First-principles data

compound; symmetry; functional; result
HfZrCo2Ir2Zn2; P-4m2; DFT (r2SCAN); "electrons per atom (filled shells, Hf 5d) 3.3; band centre from the Fermi level (filled shells, Hf 5d) -2.85 eV; electrons per atom (filled shells, Zr 4d) 3.3; band centre from the Fermi level (filled shells, Zr 4d) -2.75 eV; electrons per atom (filled shells, Co 3d) 7.9; band centre from the Fermi level (filled shells, Co 3d) -1.74 eV"
CuScGeSe3; Cmcm; DFT (r2SCAN); "electrons per atom (filled shells, Cu 3d) 9.6; band centre from the valence band top (filled shells, Cu 3d) -3.17 eV; electrons per atom (filled shells, Sc 3d) 1.7; electrons per atom (filled shells, Ge 4s) 1.9; band centre from the valence band top (filled shells, Ge 4s) -7.63 eV; electrons per atom (filled shells, Ge 4p) 1.9"
sodium lead indium chloride Na2PbInCl5; Cmc21; r2SCAN+rVV10; "electrons per atom (filled shells, Cl 3p) 5.6; band centre from the valence band top (filled shells, Cl 3p) -2.41 eV"
PtPS; Pbcn; r2SCAN+rVV10; "electrons per atom (filled shells, Pt 5d) 8.8; band centre from the valence band top (filled shells, Pt 5d) -3.05 eV; electrons per atom (filled shells, P 3p) 3.3; band centre from the valence band top (filled shells, P 3p) -4.91 eV; electrons per atom (filled shells, S 3p) 4.4; band centre from the valence band top (filled shells, S 3p) -3.98 eV"
CsAlP2SeS6; C2; r2SCAN+rVV10; "electrons per atom (filled shells, S 3p) 4.6; band centre from the valence band top (filled shells, S 3p) -2.22 eV"
intermetallic Sc3Co7Ga2; R-3m; DFT (r2SCAN); "electrons per atom (filled shells, Ga 4p) 2.6; band centre from the Fermi level (filled shells, Ga 4p) -3.76 eV"
Zr6NiPb2; P-62m; DFT (r2SCAN); "electrons per atom (filled shells, Pb 6p) 3.0; band centre from the Fermi level (filled shells, Pb 6p) -2.54 eV"
intermetallic NbNiAl; I4mm; DFT (r2SCAN); "electrons per atom (filled shells, Nb 4d) 4.4; band centre from the Fermi level (filled shells, Nb 4d) -2.17 eV; electrons per atom (filled shells, Ni 3d) 8.9; band centre from the Fermi level (filled shells, Ni 3d) -2.24 eV; electrons per atom (filled shells, Al 3p) 2.3; band centre from the Fermi level (filled shells, Al 3p) -3.73 eV"